Task: estimate the transition-state theory on HSE06-D3(BJ)//r²SCAN+rVV10 result for the reaction O-H* + MoO2Cl2 → O-MoO2Cl* + HCl at a full inhibitor layer of hexafluoroacetylacetone (enol) (bound by Hhfac + OH* → C5HO2F6* + H2O; 2.7 per nm²) on a-Al2O3 with an OH site density of 7.2 sites/nm² (1.11 nm² slab cell, gas phase at 10 Pa) (remark: not checked against measurements; one patch of a glass that a learned potential made; the slab has a lower form; with estimated vibrations).
Answer: Arrhenius activation energy at 400 °C, relative to the adsorbed state 1.34 eV, log10 of the rate constant from the adsorbed state in s⁻¹ at 400 °C 1.6, log10 of the backward rate constant (s⁻¹) at 400 °C 6.8 and log10 of the probability of reaction per gas-surface collision at 400 °C -12.6

Task: estimate the transition-state theory on r²SCAN+rVV10 result for the reaction O-H* + SiMe3(NHSiMe3) → O-SiMe3* + SiMe3(NH2) (SiMe3(NHSiMe3) = hexamethyldisilazane) on methylated amorphous SiO2 with 2.8 Si-CH3/nm² and 1.4 OH/nm² (model of SiOCH) (1.45 nm² slab cell, gas phase at 10 Pa) (remark: this method missed its lab check on sticking probabilities; one patch of a glass that a learned potential made; the slab may have a lower form).
Answer: Arrhenius activation energy at 250 °C, relative to the adsorbed state 0.86 eV, log10 of the frequency factor for reaction of the adsorbed molecule in s⁻¹ at 250 °C 11.6, log10 of the rate constant from the adsorbed state in s⁻¹ at 250 °C 3.3, log10 of the backward rate constant (s⁻¹) at 250 °C -0.3 and log10 of the probability of reaction per gas-surface collision at 250 °C -7.0

Task: estimate the transition-state theory on optB88-vdW//r²SCAN+rVV10 result for the reaction Hf(MeCp)2Me(OMe) → Hf(MeCp)2(OMe)* + Me* (Hf(MeCp)2Me(OMe) = methoxo(methyl)bis(methylcyclopentadienyl)hafnium) at a full inhibitor layer of butanethiol (bound by BuSH → C4H9S* + ½ H2; 5.7 per nm²) on clean Ru(0001) (1.57 nm² slab cell, gas phase at 10 Pa) (remark: not checked against measurements; a surface atom is drawn up, over an unknown barrier; from a constrained structure, not a true saddle; the inhibitors move aside, over an unknown barrier; with estimated vibrations).
Answer: Arrhenius activation energy at 250 °C, relative to the adsorbed state 6.34 eV, log10 of the rate constant from the adsorbed state in s⁻¹ at 250 °C -50.7 and log10 of the probability of reaction per gas-surface collision at 250 °C -62.6

Q: What does transition-state theory on optB88-vdW//r²SCAN+rVV10 give for the reaction O-H* + Si(nPr)(OMe)3 → O-Si(nPr)(OMe)2* + MeOH (Si(nPr)(OMe)3 = trimethoxy(propyl)silane) on TiN(111) terminated by a full O overlayer where the next N plane would sit, with one H per three O (0.93 nm² slab cell, gas phase at 10 Pa) (remark: r2SCAN+rVV10 missed its lab check on sticking probabilities; includes a surface proton's move)?
A: The Arrhenius activation energy at 250 °C, relative to the adsorbed state is 0.94 eV and the log10 of the rate constant from the adsorbed state in s⁻¹ at 250 °C is 0.4.

Q: What does transition-state theory on rev-vdW-DF2//r²SCAN+rVV10 give for the reaction AlMe2(OiPr) → AlC4H10O* + CH3* (AlMe2(OiPr) = isopropoxodimethylaluminium) at a full inhibitor layer of bis(dimethylamino)dimethylsilane (bound by SiMe2(NMe2)2 → SiC4H12N* + C2H6N*; 1.3 per nm²) on clean W(110) (1.48 nm² slab cell, gas phase at 10 Pa) (remark: not checked against measurements; from a constrained structure, not a true saddle; the top may be a constrained point on the way into the layer; with estimated vibrations)?
A: The Arrhenius activation energy at 250 °C, relative to the adsorbed state is 0.74 eV, the log10 of the rate constant from the adsorbed state in s⁻¹ at 250 °C is 3.6, the log10 of the backward rate constant (s⁻¹) at 250 °C is 1.9 and the log10 of the forward turnover frequency in s⁻¹ at 250 °C, neglecting the reverse reaction is -5.9.

Task: estimate the transition-state theory on rev-vdW-DF2//r²SCAN+rVV10 result for the reaction C4H12NOSi* + H2 → C4H13NOSi + H* at a full inhibitor layer of bis(dimethylamino)dimethylsilane (bound by SiMe2(NMe2)2 + H* → SiC4H12N* + C2H7N; 2.0 per nm²) on a-TiO2 with an OH site density of 4.1 sites/nm² (1.46 nm² slab cell, gas phase at 10 Pa) (remark: r2SCAN+rVV10 missed its lab check on layers' densities and losses; one patch of a glass that a learned potential made).
Answer: Arrhenius activation energy at 250 °C, relative to the adsorbed state 1.69 eV, log10 of the rate constant from the adsorbed state in s⁻¹ at 250 °C -4.9, log10 of the backward rate constant (s⁻¹) at 250 °C 12.1, Arrhenius-form activation energy for release of the gaseous product from the surface at 250 °C 0.70 eV, log10 k_des (k_des in s⁻¹) for the gaseous product at 250 °C 11.9 and log10 of the probability of reaction per gas-surface collision at 250 °C -19.4

Task: estimate the transition-state theory on optB88-vdW//r²SCAN+rVV10 result for the reaction [C4H10O3Si]H* + HfCp(NMe2)3 → [C4H10O3Si]Hf(C5H5)(NMe2)2* + HNMe2 (HfCp(NMe2)3 = (cyclopentadienyl)tris(dimethylamido)hafnium) at a full inhibitor layer of butyltrihydroxysilane (bound by Si(nBu)(OH)3 + NH2* → SiC4H11O3* + NH3; 3.4 per nm²) on a-Si3N4 with 4.3 NH2/nm² and 4.3 NH/nm² (1.16 nm² slab cell, gas phase at 10 Pa) (remark: not checked against measurements; an unconfirmed saddle; its edge-sharing tetrahedra may be unusually reactive; one patch of a glass that a learned potential made; the slab has a lower form; with estimated vibrations).
Answer: Arrhenius activation energy at 250 °C, relative to the adsorbed state 0.78 eV, log10 of the rate constant from the adsorbed state in s⁻¹ at 250 °C 1.5, log10 of the backward rate constant (s⁻¹) at 250 °C 10.0 and log10 of the probability of reaction per gas-surface collision at 250 °C -8.7